LDA (VWN) predicts that Ir₃Co₄ (Immm, orthorhombic) (at a pressure of 9 GPa) has a calculated bandgap of 0.0 eV.
DFT (r2SCAN) predicts that CoCuAl₂ (P4/mmm, tetragonal) has a magnetic moment per atom of 0.2 μB per atom.
MN15-L gives C₃ClN (P2₁/m, monoclinic) a calculated direct band gap of 4.420 eV.
OFR2 gives U₂Co₃Al (P6₃/mmc, hexagonal) (remark: doubtful: it includes the strain energy of another functional's geometry) a formation energy of -0.3 eV atom⁻¹.
hybrid DFT (HSE06) gives MnAu₆Ag₂ (C2/m, monoclinic) ((100)-plane biaxial strain: +2.4%, cell clamped out of plane) a D(E) averaged from about 0.2 eV below to about 0.2 eV above E_F of 0.244 states/eV per atom, a spin polarisation near the Fermi level of 5.33 % and a largest single-site spin moment (m_max) of 4.623 μB.
HSE06+D3 predicts that MgAl₂SnO₆ (P3̄m1, trigonal) (at a pressure of 4.5 GPa) has a calculated bandgap of 1.7 eV.
DFT (r2SCAN) predicts that Ni2PdSn4 (R-3m) has a cell volume per atom of 19 Å³ per atom.
hybrid DFT (HSE06) gives CoNi₅ (P4/mmm, tetragonal) ((001)-plane biaxial strain: +1.5%, cell clamped out of plane) a magnetic moment per atom of 1.0 μB per atom.
DFT (r2SCAN) predicts that Mg₄Hg₂S₅Se (P3m1, trigonal) has a cell volume per atom of 24 Å³ per atom.
r²SCAN+D4 gives HgF (P6₃mc, hexagonal) a D(E) averaged from about 0.2 eV below to about 0.2 eV above E_F of 0.265 states/eV per atom and a mean carrier speed at the Fermi energy of 7.231 10⁵ m/s.
DFT (PBEsol) gives Li₃TaNb₂Co₃Al₃ (Cc, monoclinic) a transverse acoustic velocity v_T in polycrystalline form of 3.550 km/s and an elastic Debye temperature θ_D of 495.2 K.
PET-OMAD-S (machine-learned potential) gives Ga4SSe5 (C2/m) a lowest Γ-point phonon frequency excluding acoustic modes (imaginary reported as negative) of -78.84 cm-1.
optB88-vdW gives Ti₂Mo₂C₃ (R3̄m, rhombohedral) a D(E) averaged from about 0.2 eV below to about 0.2 eV above E_F of 0.513 states/eV per atom.
r²SCAN50 predicts that ordered InP₀.₃₇₅Sb₀.₆₂₅ (Cm, monoclinic) (Cm chemical order, 54% hetero-pairs) has a calculated direct band gap of 2.380 eV.
HSE12 gives Ta2MnFeIr2Al2 (P-4m2) a magnetic moment per atom of 0.1 μB per atom.
vdW-DF gives Ag₃Ge (Pmmn, orthorhombic) (remark: doubtful: it includes the strain energy of another functional's geometry) a formation energy of 0.2 eV atom⁻¹.